Calculated properties

Task: estimate the r²SCAN+rVV10 result for SrBiO2Cl (P4/mmm).
Answer: energy of formation -2.20 eV per atom

Q: What does r2SCAN give for U3ON2 (I4/mmm) (spin-unpolarized)?
A: The energy of formation is -1.66 eV per atom.

Q: What does r²SCAN+rVV10 give for Cs2RbBiCl6 (P21/c)?
A: The energy of formation is -1.95 eV per atom.

Q: What does r²SCAN+rVV10 give for LiReO4 (R-3)?
A: The energy of formation is -1.95 eV per atom.
Measurements on LiReO4 (phase not stated) find a formation enthalpy of -253.4 kcal/mol (298 K).

Task: estimate the r²SCANh result for Th2AsON (P3m1).
Answer: energy of formation -2.59 eV per atom

Task: estimate the PBE result for K3Au3P2 (R-3m).
Answer: energy of formation -0.52 eV per atom

Task: estimate the PBE result for KGd2CrS5 (Cmcm).
Answer: energy of formation -1.51 eV per atom

Q: What does PBE give for YRuGe (P4/nmm)?
A: The energy of formation is -0.70 eV per atom.

Task: estimate the r2SCAN result for CsAu2As (P4/nmm).
Answer: energy of formation -0.45 eV per atom

Q: What does PBE give for Nb6Ni7 (R-3m)?
A: The energy of formation is -0.23 eV per atom.

Task: estimate the PBE result for Zr2Nb7Ga (P4/mmm).
Answer: energy of formation -0.10 eV per atom

Task: estimate the PBE result for Cs2LiNbS4 (Fddd).
Answer: energy of formation -1.30 eV per atom

Q: What does r2SCAN give for CuNiO2 (R-3m)?
A: The energy of formation is -0.94 eV per atom.

Task: estimate the PBEsol result for TlAgF6 (P-1).
Answer: energy of formation -1.37 eV per atom

Task: estimate the PBE result for Hf2NiCu (P21/m) (no spin).
Answer: energy of formation -0.31 eV per atom

Q: What does r²SCAN+D4 give for selenium dibromide (Pnn2)?
A: The energy of formation is -0.04 eV per atom.